r2SCAN+rVV10 gives one NH3 molecule in porous organosilica glass (SiCOH) with Me/Si = 2/3 (simulation cell: Si27C18O45H54) (at the limiting aperture of a single model cell, centered 2.45 Å from the closest atom of the undeformed glass, with a nearest contact of 2.29 Å from diffusant H to network H) (remark: the glass is a bond-switching model; the top is approximate, as no saddle converged) a jump length across the barrier of 6.1 Å, a max. net displacement of a matrix atom in the diffusion jump of 0.2 Å, a single-hop migration barrier from the shallower site (coarser settings) of 0.01 eV and a migration energy Em for that individual jump from its deeper side, computed with coarser settings of 0.19 eV.

r2SCAN+rVV10 gives one Ne atom in glassy phosphosilicate network of composition Si32P4O74 with 0.125 P atoms per Si (single-cell bottleneck in a ring containing 5 silicon, 1 phosphorus and 6 oxygen atoms, center-to-nearest-atom distance 2.13 Å in the pristine glass, closest approach 2.40 Å between Ne and O) (remark: the glass is a bond-switching model) a jump length across the barrier of 4.1 Å, a max. net displacement of a matrix atom in the diffusion jump of 0.2 Å, a single-hop migration barrier from the shallower site (coarser settings) of 0.52 eV and a migration energy Em for that individual jump from its deeper side, computed with coarser settings of 0.65 eV.

r2SCAN+rVV10 gives one H2 molecule in densified form of amorphous SiO2 (in the ring of 10 Si and 10 O forming one cell's limiting constriction, whose centre lies 2.13 Å from the nearest atom of the undistorted network, shortest contact 2.19 Å for H···O) (remark: the glass is a bond-switching model) a jump length across the barrier of 4.5 Å, a max. net displacement of a matrix atom in the diffusion jump of 0.2 Å, a single-hop migration barrier from the shallower site (coarser settings) of 0.40 eV and a migration energy Em for that individual jump from its deeper side, computed with coarser settings of 0.63 eV.

r2SCAN+rVV10 gives one NO molecule in OSG (SiCOH) with a Si-CH2-Si to Si-O-Si ratio of 1:3 (Si32C16O48H32 cell) (at one supercell's bottleneck, with a closest O–H contact of 2.21 Å and its centre 1.82 Å from the nearest atom of the empty host) (remark: the glass is a bond-switching model; the search can miss sites where the gas takes an electron or reacts) a jump length across the barrier of 6.2 Å, a max. net displacement of a matrix atom in the diffusion jump of 0.4 Å, a single-hop migration barrier from the shallower site (coarser settings) of 0.31 eV and a migration energy Em for that individual jump from its deeper side, computed with coarser settings of 0.33 eV.